Q: What does PET-MAD-S 1.6+D3(BJ) (machine-learned potential) give for tetragonal NiSi3P4 [I-42m] ((001) biaxial strain, ε = +2%)?
A: The ΔE vs. the undeformed cell is 5.329 meV per atom and the half-trace of the in-plane stress tensor (compression negative) is 2.445 GPa.

Task: estimate the MEAM (force field) result for B1 columbium carbide (+1.6% (111) biaxial strain, out-of-plane dimension fixed).
Answer: ΔE vs. the undeformed cell 14.50 meV per atom and half-trace of the in-plane stress tensor (compression negative) 11.83 GPa

Q: What does GFN1-xTB (tight binding) give for tetragonal GaAlP2 [P-4m2] ((001) biaxial strain, ε = -2%)?
A: The ΔE vs. the undeformed cell is 5.988 meV per atom and the half-trace of the in-plane stress tensor (compression negative) is -2.233 GPa.

Q: What does PET-OMAD-S (machine-learned potential) give for zinc-blende GaSb [F-43m] (-0.75% biaxial strain in the (110) plane)?
A: The ΔE vs. the undeformed cell is 1.012 meV per atom and the half-trace of the in-plane stress tensor (compression negative) is -0.750 GPa.